Computed values

SiO2(101) (α-cristobalite, 4.9 single silanols/nm²), band of the rock of CH3 bonded to Si (the highest in wavenumber of 3 such; 3 modes per cell) at the reacting site before the step O-SiMe3* + BCl3 → O-BCl2* + SiMe3Cl (earlier: SiMe3(NMe2) binds at O-H and loses NMe2 as HNMe2), 1.6 nm² cell; rev-vdW-DF2 (remark: not checked against measurements); infrared intensity (per cell, field normal to the surface) 17 km/mol
stibnite Sb2S3, molybdenum interstitial (Mo_i); r2SCAN+rVV10 (remark: the spin is unsure; a lower state may be missing); unpaired electrons (charge +6) 0.0; unpaired electrons (charge +4) 2; unpaired electrons (charge +3) 3; unpaired electrons (charge 0) 0.0; unpaired electrons (charge -1) 1; unpaired electrons (charge -3) 1
amorphous gallium zinc oxide with an atomic Ga:Zn ratio of 5:1, O atom (bonded to 1 Ga and 2 Zn; 2.08 Å from the defect) at interstitial H (charge +1; as a hydroxyl; nearest metals Ga at 2.4 Å, Zn at 2.6 Å, Ga at 2.6 Å, Zn at 3.1 Å and Ga at 3.1 Å); DFT-r2SCAN (remark: such values missed their lab check; a learned potential made the glass; includes a lasting rearrangement of the glass); quadrupole coupling C_Q of ¹⁷O 5.04 MHz; field-gradient asymmetry η 0.52
amorphous In-Ga-Zn oxide (In:Ga:Zn = 2:3:1), O atom (bonded to 2 In and 1 Zn; to 1 In, 2 Ga and 1 Zn without the defect; 2.55 Å from the defect) at an O vacancy (charge +2; the missing O was bonded to 2 Ga and 1 Zn; nearest metals Zn at 2.2 Å, In at 2.5 Å, Ga at 2.7 Å, Ga at 3.0 Å and Zn at 3.2 Å); DFT-r2SCAN (remark: not checked against measurements; a learned potential made the glass; without the cell's charged background, about 0.2 eV higher per unit of positive charge; with the core hole its sign may differ); initial-state O 1s binding-energy shift (relative to its element's mean in the defect-free film) -0.58 eV; initial-state O 1s binding-energy shift (relative to the same atom without the defect) -0.34 eV